First-principles data

Q: What does DFT (LDA) give for Mn2Sb2Te5 (P-3m1) (remark: doubtful: it includes the strain energy of another functional's geometry)?
A: The ΔHf is -0.03 eV atom⁻¹.

Task: estimate the GW (G0W0@LDA) result for wurtzite aluminum nitride (uniaxial strain ε = +1.6% along [11-20]).
Answer: calculated minimum direct energy gap 5.716 eV
As measured, unstrained AlN (2H, P63mc) has a band gap of 6.2 eV (300 K).

Q: What does PBE+rVV10L give for Hf2CSi (R-3m, No. 166) (under an applied pressure of 2 GPa)?
A: The DOS near EF (about ±0.2 eV) is 0.344 states/eV per atom.

Q: What does DFT (LDA) give for Ge2BiSbS5 (R3m)?
A: The ΔHf is -0.30 eV atom⁻¹.

Q: What does PET-MAD-S 1.6 (machine-learned potential) give for W7Mo (Pm-3, No. 200)?
A: The ΔHf is 0.13 eV atom⁻¹.

Task: estimate the DFT-PBE result for a 2D sheet of YCBr.
Answer: a-axis lattice constant 3.793 Å, unit cell dimension b 7.037 Å, ⟨dNN⟩ 2.184 Å and z_max − z_min of the atomic positions 6.667 Å

Task: estimate the MACE-MPA-0 (machine-learned potential) result for cristobalite-like boron phosphate.
Answer: C44 62.93 GPa, Hill-averaged Poisson ratio 0.102, isotropic aggregate VP 7.207 km/s, S-wave velocity of the polycrystalline material 4.799 km/s and Debye temperature from elastic wave velocities 700.9 K

Task: estimate the PBE+U result for Ag3Fe2TaO6 (C2/m).
Answer: magnetic moment 0.00 μB/atom